Relaxed structures from a DFT study of Au on Ga's site at the Ga core of the Lomer edge dislocation in GaAs (F-43m)

They can include metastable forms and reference structures, such as a clean host or a free molecule. Learned potentials proposed many of the starting structures, and made any amorphous part.

The defect in the dipole's cell (As280AuGa279, charge -2), relaxed in r2SCAN:
560
Lattice="19.9079 -20.1493 -2.0116 19.9108 20.1493 1.9971 0 0 16.0337" pbc="T T T"
Ga 19.94 -18.021 -0.022
As 22.035 -16.572 -0.014
As 18.073 -16.511 -0.011
Ga 20.441 -12.253 -0.009
Ga 24.429 -12.29 -0.013
Ga 16.538 -12.137 -0.005
Ga 12.628 -11.978 -0.007
As 26.511 -10.884 -0.011
As 18.53 -10.754 -0.007
As 22.453 -10.81 -0.009
As 10.612 -10.671 -0.006
As 14.632 -10.672 -0.005
Ga 8.62 -6.668 -0.005
Ga 12.588 -6.67 -0.008
Ga 16.493 -6.565 -0.007
Ga 20.364 -6.476 -0.01
Ga 24.379 -6.468 -0.012
Ga 28.473 -6.376 -0.011
Ga 32.59 -6.374 -0.012
As 10.605 -5.358 -0.007
As 6.716 -5.219 -0.007
As 14.499 -5.225 -0.005
As 18.35 -5.037 -0.009
As 22.315 -5.028 -0.01
As 26.357 -4.974 -0.012
As 34.695 -4.978 -0.015
As 30.526 -4.856 -0.012
Ga 9.382 -1.233 -0.007
Ga 11.819 -1.235 -0.008
Ga 1.51 -0.811 -0.037
Ga 5.519 -0.822 -0.021
Ga 15.668 -0.819 -0.007
Ga 19.686 -0.742 -0.009
Ga 23.726 -0.698 -0.011
Ga 37.331 -0.707 -0.027
Ga 27.819 -0.62 -0.014
Ga 33.242 -0.621 -0.019
As 19.548 -19.408 1.996
Ga 22.252 -15.156 1.994
Ga 18.29 -15.104 1.996
As 20.327 -13.675 1.995
As 24.341 -13.741 1.993
As 16.476 -13.519 1.997
Ga 18.527 -9.361 1.997
Ga 22.455 -9.366 1.994
Ga 26.501 -9.395 1.993
Ga 10.608 -9.328 1.999
Ga 14.617 -9.325 1.997
As 8.6 -8.013 2
As 12.615 -8.01 1.998
As 16.575 -7.932 1.998
As 20.468 -7.899 1.995
As 24.464 -7.927 1.993
As 28.511 -7.874 1.993
Ga 10.603 -4.025 1.998
Ga 6.826 -3.857 1.998
Ga 14.376 -3.86 1.997
Ga 18.153 -3.624 1.996
Ga 22.128 -3.596 1.994
Ga 26.224 -3.518 1.992
Ga 34.839 -3.523 1.989
Ga 30.54 -3.36 1.991
As 8.778 -2.51 1.998
As 12.43 -2.51 1.997
As 5.097 -2.216 1.993
As 16.103 -2.212 1.997
As 20.044 -2.148 1.995
As 24.056 -2.118 1.994
As 36.99 -2.121 1.986
As 28.225 -2.022 1.992
As 32.833 -2.023 1.989
Ga 8.16 1.903 1.995
Ga 13.038 1.914 1.997
Ga 4.035 2.075 1.982
Ga 17.174 2.099 1.995
Ga 21.189 2.145 1.995
Ga 25.128 2.205 1.994
Ga 35.926 2.202 1.983
Ga 28.794 2.679 1.991
Ga 32.262 2.678 1.988
As 10.614 3.108 1.998
As 6.23 3.47 1.996
As 14.989 3.465 1.997
As 19.095 3.582 1.996
As 23.067 3.636 1.995
As 26.77 3.931 1.993
As 34.283 3.931 1.989
As 30.527 4.276 1.991
Ga 8.61 7.727 2.006
Ga 12.638 7.722 2
Ga 16.711 7.865 1.998
Ga 20.702 7.901 1.996
Ga 24.593 8.01 1.994
Ga 28.509 8.171 1.991
As 10.623 9.252 2.002
As 14.632 9.265 1.998
As 18.687 9.334 1.996
As 22.608 9.397 1.993
As 26.502 9.471 1.992
Ga 24.634 13.584 2
Ga 16.762 13.668 2.007
Ga 20.765 13.672 2.003
As 18.803 15.1 2.007
As 22.778 15.098 1.995
Ga 19.94 -18.022 4.013
As 22.035 -16.572 4.002
As 18.074 -16.511 4.003
Ga 20.441 -12.253 3.999
Ga 24.428 -12.291 3.999
Ga 16.538 -12.138 3.998
Ga 12.628 -11.978 4.003
As 26.51 -10.885 3.996
As 18.531 -10.755 3.999
As 22.453 -10.811 3.997
As 10.613 -10.672 4.003
As 14.632 -10.673 3.999
Ga 8.621 -6.67 4.005
Ga 12.588 -6.669 4.003
Ga 16.491 -6.563 4.001
Ga 20.364 -6.476 4
Ga 24.379 -6.468 3.998
Ga 28.473 -6.376 3.996
Ga 32.59 -6.377 3.996
As 10.605 -5.357 4.004
As 6.717 -5.219 4.006
As 14.497 -5.222 4.001
As 18.35 -5.036 4
As 22.316 -5.027 3.999
As 26.357 -4.973 3.997
As 34.695 -4.978 3.996
As 30.529 -4.853 3.996
Ga 9.381 -1.235 4.006
Ga 11.818 -1.235 4.001
Ga 1.526 -0.764 4.007
Ga 5.523 -0.833 4.005
Ga 15.667 -0.819 4.002
Ga 19.686 -0.742 4
Ga 23.727 -0.699 3.999
Ga 37.325 -0.707 3.994
Ga 27.821 -0.621 3.997
Ga 33.241 -0.622 3.995
As 7.73 0.528 4.004
As 13.472 0.531 4.001
As 3.659 0.694 4.006
As 17.548 0.694 4
As 21.583 0.744 3.999
As 25.621 0.817 3.999
As 35.432 0.818 3.993
As 29.284 1.344 3.997
As 31.772 1.342 3.995
Ga 10.616 4.632 4.002
Ga 6.397 4.902 4.004
Ga 14.828 4.909 4.001
Ga 18.883 5.006 4
Ga 22.85 5.053 3.999
Ga 26.68 5.304 3.997
Ga 34.373 5.303 3.995
Ga 30.528 5.575 3.996
As 8.581 6.215 4.003
As 12.65 6.213 4.001
As 16.793 6.408 4
As 20.813 6.473 3.999
As 24.665 6.628 3.997
As 28.518 6.834 3.995
As 32.536 6.837 3.995
Ga 14.642 10.749 4.006
Ga 10.625 10.756 4.004
Ga 18.685 10.777 4.004
Ga 22.609 10.788 4.001
Ga 26.513 10.812 4.001
As 16.67 12.205 4.007
As 20.666 12.24 4.002
As 24.565 12.209 4.001
As 12.635 12.276 4.003
Ga 19.007 16.539 4.003
Ga 22.958 16.512 3.995
As 21.074 17.993 4.009
As 19.555 -19.419 6.013
Ga 22.249 -15.163 6.019
Ga 18.289 -15.088 6.006
As 20.332 -13.672 6.001
As 24.344 -13.743 6.002
As 16.471 -13.511 6
Ga 18.528 -9.364 6.005
Ga 22.454 -9.37 6.003
Ga 26.502 -9.396 6
Ga 10.609 -9.328 6.008
Ga 14.621 -9.332 6.006
As 8.601 -8.014 6.01
As 12.619 -8.014 6.006
As 16.576 -7.934 6.004
As 20.468 -7.901 6.004
As 24.463 -7.929 6.002
As 28.512 -7.875 6
Ga 10.603 -4.024 6.009
Ga 6.826 -3.857 6.013
Ga 14.376 -3.86 6.005
Ga 18.153 -3.623 6.005
Ga 22.128 -3.596 6.003
Ga 26.224 -3.518 6.002
Ga 34.84 -3.522 6.002
Ga 30.54 -3.36 6.002
As 8.778 -2.509 6.012
As 12.43 -2.509 6.006
As 5.097 -2.216 6.017
As 16.103 -2.212 6.006
As 20.044 -2.148 6.004
As 24.056 -2.118 6.003
As 36.99 -2.121 6.001
As 28.225 -2.022 6.002
As 32.833 -2.023 6.002
Ga 8.16 1.904 6.013
Ga 13.038 1.915 6.006
Ga 4.036 2.075 6.029
Ga 17.174 2.099 6.004
Ga 21.189 2.146 6.004
Ga 25.128 2.206 6.003
Ga 35.927 2.202 6.003
Ga 28.794 2.68 6.002
Ga 32.261 2.679 6.002
As 10.614 3.108 6.007
As 6.23 3.47 6.012
As 14.989 3.465 6.006
As 19.095 3.582 6.005
As 23.067 3.636 6.004
As 26.77 3.931 6.002
As 34.283 3.931 6
As 30.527 4.277 6.001
Ga 8.609 7.726 6.002
Ga 12.635 7.717 6.005
Ga 16.709 7.861 6.005
Ga 20.702 7.896 6.004
Ga 24.595 8.006 6.002
Ga 28.513 8.166 6.002
As 10.622 9.25 6.004
As 14.628 9.256 6.006
As 18.687 9.327 6.005
As 22.61 9.39 6.003
As 26.506 9.463 6.003
Ga 24.637 13.583 6.003
Ga 16.763 13.671 6.007
Ga 20.767 13.667 6.005
As 18.812 15.109 6.006
As 22.779 15.103 6.004
As 22.042 -16.591 8.013
As 18.085 -16.506 7.995
Ga 20.44 -12.257 8.01
Ga 24.433 -12.292 8.007
Ga 16.542 -12.144 8.01
Ga 12.628 -11.979 8.012
As 26.513 -10.884 8.005
As 18.531 -10.757 8.009
As 22.454 -10.815 8.007
As 10.613 -10.672 8.012
As 14.635 -10.677 8.01
Ga 8.62 -6.668 8.014
Ga 12.589 -6.671 8.01
Ga 16.493 -6.566 8.008
Ga 20.364 -6.477 8.008
Ga 24.379 -6.469 8.006
Ga 28.474 -6.377 8.004
Ga 32.59 -6.375 8.003
As 10.606 -5.359 8.012
As 6.716 -5.219 8.018
As 14.5 -5.225 8.007
As 18.351 -5.037 8.008
As 22.316 -5.028 8.007
As 26.357 -4.974 8.006
As 34.695 -4.979 8.005
As 30.526 -4.856 8.004
Ga 9.382 -1.232 8.018
Ga 11.819 -1.234 8.01
Ga 5.519 -0.821 8.03
Ga 15.668 -0.819 8.01
Ga 19.686 -0.742 8.008
Ga 23.726 -0.698 8.008
Ga 37.332 -0.706 8.015
Ga 27.819 -0.62 8.008
Ga 33.242 -0.621 8.01
As 7.736 0.534 8.021
As 13.474 0.531 8.01
As 3.651 0.697 8.041
As 17.549 0.694 8.008
As 21.582 0.744 8.008
As 25.62 0.818 8.008
As 35.435 0.816 8.009
As 29.283 1.344 8.007
As 31.772 1.342 8.007
Ga 10.627 4.639 8.008
Ga 6.424 4.931 8.002
Ga 14.832 4.909 8.01
Ga 18.884 5.007 8.009
Ga 22.85 5.053 8.008
Ga 26.678 5.307 8.005
Ga 34.374 5.302 8.008
Ga 30.528 5.574 8.009
As 8.599 6.232 8.003
As 12.657 6.218 8.01
As 16.795 6.409 8.011
As 20.813 6.474 8.01
As 24.663 6.63 8.007
As 28.518 6.834 8.007
As 32.536 6.836 8.004
Ga 14.642 10.748 8.007
Ga 10.623 10.752 8.01
Ga 18.685 10.776 8.007
Ga 22.609 10.787 8.006
Ga 26.513 10.812 8.005
As 16.67 12.205 8.006
As 20.666 12.239 8.007
As 24.565 12.209 8.005
As 12.633 12.274 8.011
Ga 19.007 16.539 8.009
Ga 22.957 16.513 8.012
As 21.074 17.993 8
Ga 19.928 -18.05 8.051
Ga 1.511 -0.812 8.052
As 19.523 -19.441 10.013
Ga 22.256 -15.166 10.011
Ga 18.292 -15.109 10.013
As 20.332 -13.68 10.012
As 24.348 -13.743 10.01
As 16.479 -13.522 10.014
Ga 18.527 -9.364 10.013
Ga 22.455 -9.37 10.011
Ga 26.504 -9.395 10.01
Ga 10.608 -9.328 10.016
Ga 14.621 -9.331 10.014
As 8.6 -8.013 10.018
As 12.618 -8.013 10.015
As 16.575 -7.933 10.013
As 20.469 -7.901 10.012
As 24.464 -7.929 10.01
As 28.514 -7.873 10.009
Ga 10.601 -4.023 10.016
Ga 14.381 -3.865 10.01
Ga 6.815 -3.844 10.02
Ga 18.154 -3.624 10.013
Ga 22.127 -3.596 10.011
Ga 26.223 -3.517 10.01
Ga 34.849 -3.512 10.007
Ga 30.544 -3.355 10.007
As 8.779 -2.506 10.023
As 12.436 -2.517 10.008
As 5.085 -2.207 10.031
As 16.104 -2.212 10.014
As 20.044 -2.149 10.012
As 24.055 -2.118 10.012
As 37.002 -2.13 10.013
As 28.221 -2.02 10.012
As 32.83 -2.026 10.011
Ga 8.2 1.923 10.018
Ga 13.045 1.917 10.014
Ga 4.117 2.134 10.024
Ga 17.177 2.099 10.013
Ga 21.189 2.146 10.012
Ga 25.127 2.207 10.012
Ga 35.944 2.204 10.019
Ga 28.787 2.683 10.01
Ga 32.263 2.673 10.02
As 10.633 3.119 10.012
As 6.286 3.51 10.001
As 14.994 3.466 10.015
As 19.096 3.583 10.014
As 23.066 3.636 10.013
As 26.766 3.936 10.008
As 34.287 3.924 10.009
As 30.528 4.272 10.011
Ga 8.611 7.727 10.014
Ga 12.639 7.722 10.015
Ga 16.712 7.865 10.014
Ga 20.702 7.901 10.013
Ga 24.594 8.01 10.012
Ga 28.509 8.171 10.011
As 10.624 9.251 10.015
As 14.633 9.265 10.016
As 18.688 9.334 10.015
As 22.609 9.396 10.013
As 26.502 9.471 10.013
Ga 24.634 13.584 10.006
Ga 16.763 13.668 10.006
Ga 20.766 13.672 10.007
As 18.804 15.102 10.005
As 22.778 15.098 10.012
Ga 19.927 -18.049 11.974
As 22.041 -16.591 12.009
As 18.084 -16.505 12.03
Ga 20.44 -12.257 12.014
Ga 24.433 -12.292 12.013
Ga 16.542 -12.144 12.017
Ga 12.628 -11.979 12.018
As 26.513 -10.884 12.014
As 18.531 -10.757 12.017
As 22.454 -10.815 12.015
As 10.613 -10.672 12.02
As 14.635 -10.677 12.017
Ga 8.618 -6.665 12.021
Ga 12.589 -6.67 12.018
Ga 16.492 -6.564 12.017
Ga 20.364 -6.477 12.016
Ga 24.38 -6.469 12.014
Ga 28.478 -6.374 12.013
Ga 32.595 -6.37 12.013
As 10.606 -5.358 12.02
As 6.715 -5.215 12.022
As 14.499 -5.223 12.017
As 18.351 -5.037 12.017
As 22.316 -5.028 12.015
As 26.358 -4.974 12.014
As 34.7 -4.972 12.012
As 30.53 -4.851 12.013
Ga 9.415 -1.229 12.022
Ga 11.842 -1.248 12.018
Ga 5.571 -0.794 12.022
Ga 15.669 -0.819 12.019
Ga 19.685 -0.742 12.016
Ga 23.721 -0.698 12.015
Ga 37.357 -0.686 12.011
Au 1.788 -0.6 12.03
Ga 27.808 -0.615 12.014
Ga 33.248 -0.616 12.013
As 13.479 0.532 12.018
As 7.797 0.551 12.021
As 17.55 0.694 12.017
As 21.58 0.744 12.016
As 3.809 0.799 12.022
As 25.612 0.817 12.016
As 35.441 0.803 12.01
As 31.761 1.325 12.012
As 29.262 1.351 12.014
Ga 10.629 4.64 12.02
Ga 6.425 4.926 12.021
Ga 14.834 4.911 12.019
Ga 18.884 5.009 12.018
Ga 22.849 5.055 12.017
Ga 26.678 5.307 12.015
Ga 34.375 5.3 12.012
Ga 30.527 5.574 12.014
As 8.6 6.23 12.021
As 12.659 6.22 12.02
As 16.797 6.411 12.019
As 20.813 6.476 12.018
As 24.664 6.631 12.016
As 28.517 6.835 12.015
As 32.537 6.835 12.012
Ga 10.626 10.754 12.02
Ga 14.649 10.759 12.02
Ga 18.688 10.787 12.018
Ga 22.606 10.798 12.016
Ga 26.507 10.821 12.017
As 16.677 12.22 12.021
As 24.559 12.222 12.018
As 12.636 12.277 12.021
As 20.666 12.254 12.019
Ga 19.054 16.558 11.988
Ga 22.914 16.553 12.008
As 21.051 18.024 12.064
As 19.554 -19.419 14.013
Ga 22.249 -15.163 14.004
Ga 18.288 -15.088 14.019
As 20.332 -13.671 14.023
As 24.344 -13.743 14.018
As 16.471 -13.511 14.028
Ga 18.527 -9.364 14.021
Ga 22.454 -9.37 14.018
Ga 26.503 -9.395 14.018
Ga 10.608 -9.328 14.024
Ga 14.621 -9.331 14.021
As 8.6 -8.013 14.025
As 12.618 -8.013 14.022
As 16.575 -7.933 14.022
As 20.468 -7.901 14.02
As 24.464 -7.929 14.018
As 28.513 -7.873 14.018
Ga 10.601 -4.023 14.023
Ga 14.381 -3.865 14.024
Ga 6.814 -3.844 14.024
Ga 18.154 -3.624 14.021
Ga 22.127 -3.596 14.019
Ga 26.223 -3.516 14.017
Ga 34.85 -3.511 14.017
Ga 30.543 -3.355 14.019
As 8.778 -2.506 14.02
As 12.436 -2.517 14.028
As 5.085 -2.207 14.013
As 16.104 -2.213 14.022
As 20.044 -2.149 14.02
As 24.055 -2.118 14.019
As 37.002 -2.131 14.008
As 28.221 -2.02 14.015
As 32.83 -2.026 14.013
Ga 8.199 1.923 14.024
Ga 13.045 1.917 14.023
Ga 4.115 2.133 14.02
Ga 17.177 2.099 14.021
Ga 21.189 2.146 14.02
Ga 25.126 2.207 14.02
Ga 35.943 2.204 14.001
Ga 28.786 2.684 14.018
Ga 32.262 2.673 14.004
As 10.633 3.119 14.029
As 6.285 3.51 14.041
As 14.994 3.467 14.023
As 19.096 3.583 14.022
As 23.065 3.637 14.021
As 26.765 3.936 14.021
As 34.286 3.924 14.014
As 30.528 4.272 14.016
Ga 8.612 7.727 14.027
Ga 12.64 7.724 14.025
Ga 16.713 7.868 14.023
Ga 20.701 7.903 14.021
Ga 24.593 8.011 14.02
Ga 28.509 8.171 14.018
As 10.624 9.252 14.026
As 14.633 9.266 14.024
As 18.688 9.337 14.023
As 22.608 9.399 14.02
As 26.502 9.471 14.019
Ga 24.623 13.605 14.02
Ga 16.783 13.693 14.023
Ga 20.764 13.693 14.022
As 18.818 15.141 14.022
As 22.771 15.127 14.02
As 7.736 0.534 16.021
As 13.474 0.531 16.026
As 3.651 0.696 16.005
As 17.549 0.694 16.025
As 21.582 0.744 16.024
As 25.62 0.817 16.024
As 35.435 0.816 16.012
As 29.282 1.344 16.02
As 31.772 1.342 16.017
Ga 10.627 4.641 16.033
Ga 6.424 4.931 16.04
Ga 14.832 4.911 16.027
Ga 18.884 5.008 16.026
Ga 22.849 5.055 16.025
Ga 26.677 5.308 16.024
Ga 34.374 5.302 16.015
Ga 30.527 5.574 16.019
As 8.599 6.232 16.038
As 12.658 6.22 16.03
As 16.796 6.411 16.027
As 20.812 6.476 16.025
As 24.663 6.632 16.024
As 28.517 6.835 16.022
As 32.536 6.836 16.02
Ga 10.625 10.755 16.03
Ga 14.648 10.759 16.027
Ga 18.688 10.787 16.027
Ga 22.606 10.798 16.024
Ga 26.507 10.821 16.022
As 16.676 12.22 16.025
As 24.559 12.222 16.022
As 12.635 12.278 16.028
As 20.665 12.254 16.024
Ga 22.915 16.552 16.032
As 21.05 18.019 15.983
Ga 19.052 16.555 16.058
